According to RPBE//rev-vdW-DF2, Al(CH2CHCH2)* → Al* + CH2CHCH2* on the Al/Co-terminated CoAl(110) surface (remark: this method puts whole depositions too far uphill) has a ΔE_rxn (species adsorbed separately) of 0.25 eV.

At the DFT (r2SCAN) level, the Σ7 (321)[-111] symmetric tilt grain boundary in fcc Au (pulled along its normal at 0 K with the lateral lattice held, 44-site bicrystal 5.1 Å across at its narrowest with boundaries 12 Å apart, 450 eV cutoff, strain counted from the clean bicrystal's length, tension positive) (remark: not fully relaxed) shows an axial stress at an applied strain of 16.5% of 7.1 GPa.

At the HSE06 on r2SCAN geometries level, an In atom (neighbours O at 2.12, 2.16, 2.17, 2.22, 2.24 and 2.27 Å; nearest metal Zn at 3.23 Å; 4.0 Å from the defect) at interstitial H (charge 0; as H on metal; nearest metals Zn at 1.9 Å, In at 2.0 Å, Ga at 2.6 Å, In at 2.9 Å and Zn at 3.0 Å) in amorphous 3:1:2 indium-gallium-zinc oxide (remark: a learned potential made the glass; the structure isn't a minimum in HSE06; this method's Ga and In couplings were 30 to 70% too small in two measured radicals; the isotropic part lacks core polarization; this form is never the stable one in HSE06) shows an A_iso(¹¹⁵In) of -40.1 MHz, a principal ¹¹⁵In hyperfine coupling constant of least magnitude of -39.5 MHz, a principal value of A(¹¹⁵In) with the second-largest magnitude of -40.1 MHz and a ¹¹⁵In hyperfine coupling tensor principal component (largest in magnitude) of -40.8 MHz.

At the DFT (r2SCAN) level, N on O's site in amorphous InGaZnO4 of low density (5.53 g/cm³) (charge -1, as a nitride ion, with N bonded to Zn at 1.81 Å, Ga at 1.89 Å, In at 2.12 Å, In at 2.30 Å) (remark: a learned potential made the glass) shows a wavenumber of the highest harmonic normal mode of the defect in a frozen host of 798 1/cm and a net atomic charge of that N from Bader analysis of -1.54 e.

According to RPBE//rev-vdW-DF2, the surface reaction CH3CH(CH2)NCHCNC(CH2)CH2(a) → CH3CH(CH2)NCHCNCCH2(a) + CH2(a) over Ni-terminated Ni2Si(100) (δ phase, axes b < a < c) has an activation barrier relative to the adsorbed reactant of 1.32 eV.

According to PBE0-D3(BJ), gaseous SOCl2 has a total dipole moment of 1.38 D, a HOMO level of -8.88 eV, a calculated E_LUMO − E_HOMO of 6.27 eV, a zero-point energy (ZPE) of 18.6 kJ mol⁻¹, a S°(298 K) of 307 J/(mol K) and a strongest IR band position (harmonic) of 470 1/cm.

At the DFT (r2SCAN) level, substitutional nitrogen on the oxygen site (N_{O}) in monoclinic hafnium oxide (P21/c) (Wyckoff 4e, neighbour shell 3 × Hf + 1 × O, d_avg = 2.19 Å) shows a QTAIM charge of the N atom with the defect in the +5 charge state of 0.38 e, a QTAIM charge of the N atom with the defect in the +4 charge state of 0.05 e, a QTAIM charge of the N atom with the defect in the +2 charge state of -0.58 e, a QTAIM charge of the N atom with the defect in the 0 charge state of -1.27 e and a QTAIM charge of the N atom with the defect in the -1 charge state of -1.67 e.

At the LC-ωPBE-D3(BJ)/SMD//B3LYP-D4 level, water-induced Si-C bond scission in the SiF3-CH(SiH3)2 cluster model of SiC or SiCO in aqueous solution (3 additional explicit water molecules, pure water, associative mechanism) (remark: this method missed its lab check) shows a relative Gibbs energy of the pre-reactive complex (25 °C, separated reactants as zero) of 21.1 kJ mol⁻¹, a Gibbs energy of the first transition state relative to the separated reactants (2 Si-O bonds form, 25 °C) of 69.2 kJ/mol, a G_rel of the intermediate (adduct, 25 °C, separated reactants as reference) of 38.0 kJ mol⁻¹, a Gibbs energy of the Si–C cleavage/H-transfer transition state (TS2) at 25 °C measured from the reactants at infinite separation of 144.2 kJ mol⁻¹ and a Gibbs free energy change from the separated reactants to the product complex at 25 °C of -51.8 kJ mol⁻¹.

At the DFT (r2SCAN) level, asymmetric coincidence boundary in fcc Rh (Σ27, 35.4°, (1 -4 1)∥(-11 -4 5)) with an C interstitial (site 3 of 129, sorted from most to least stable with an ML potential, 1.09 solute atoms nm⁻²) shows a shortest C-Rh contact of 1.95 Å, a Bader charge on the carbon solute of -0.55 e and a volume of the Voronoi polyhedron around the C solute of 9.7 Å3.

At the CCSD(T)//ωB97X-D3(BJ) level, the gas-phase ion-pair formation e⁻ + HfMeF3 → HfMeF2⁺ + F⁻ + e⁻ (remark: not checked against measurements) shows a minimum energy thermochemically required for the reaction at 0 K of 11.12 eV.

At the harmonic transition-state theory on RPBE//rev-vdW-DF2 level, the elementary step CH3CCH* → CH3CC* + H* on the Si-terminated (011) surface of MnP-type RhSi (axes b < a < c) shows a log₁₀ of the forward rate constant k_f (s⁻¹) at 200 °C of 0.9, a log₁₀ of the forward rate constant k_f (s⁻¹) at 300 °C of 3.1, a log₁₀ of the forward rate constant k_f (s⁻¹) at 400 °C of 4.7, a log10 of the reverse rate coefficient in s⁻¹ per surface site at 300 °C, for unit coverages of the reacting species of 7.2 and a log10 γ at 300 °C, γ = reaction probability per gas-surface collision of -4.0.

At the rev-vdW-DF2 level, PtCl2 adsorbed on Si-terminated PtSi(011) (axes b < a < c) (remark: this method missed its lab check on binding energies) shows a ΔG_ads (harmonic approximation, 200 °C, 10 Pa) of -3.15 eV, a ΔG_ads (harmonic approximation, 300 °C, 10 Pa) of -2.91 eV and a ΔG_ads (harmonic approximation, 400 °C, 10 Pa) of -2.66 eV.

According to ωB97X-D3(BJ), the post-reactive complex for WF6 + AlH3 → WHF5 + AlH2F (ligand exchange, gas phase) (calculated as a singlet) has a Mayer bond order of the additional F–Al bond between the two reactants of 0.70 and a net Hirshfeld charge on the first reactant moiety of -0.34 e.

At the HSE06-D3//r2SCAN+rVV10 level, ZrCl4 adsorbed on bare rutile-phase TiO2(110) (coverage 0.87 per nm², reacted: split into ZrCl3 (on O and Ti) and Cl (on Ti), 1 Zr-Cl bond opened) (remark: not checked against measurements; depends on the slab's thickness; other products may be lower) shows a ΔE_ads, reactive, from the gas phase (exothermic < 0) of -3.46 eV.

According to r2SCAN ΔSCF on r2SCAN+rVV10 geometries, a C atom (in C2H5; bonded to 2 H and C, and to Si of the surface) of reacted C2H4 (turned into C2H5 (with H from the slab, on Si)) on Si(110) slab with every first-layer Si singly terminated by H (θ = 0.80 nm⁻²) (remark: not checked against measurements; other products may be lower) has a C 1s CLS vs. the C site with 2 H and one C as bonded neighbors in gas-phase C2H4 of -2.26 eV, a C 1s chemical shift in the initial-state approximation, referenced to carbon bonded to 2 H and one C in the free C2H4 molecule of 0.16 eV and a core-hole screening contribution to the C 1s binding energy shift with respect to C bound to 2 H and another C in gaseous C2H4 of -2.42 eV.

According to hybrid DFT (HSE06), wurtzite GaN with Be on 12.5% of the cation sites and Hf on 12.5% of the cation sites (stress-free, one quasi-random Ga36Be6Hf6N48 cell) (remark: not checked against measurements) has a static dielectric constant in the c-plane, strain-clamped of 10.35 and a static relative permittivity ε_r along c at constant strain of 13.53.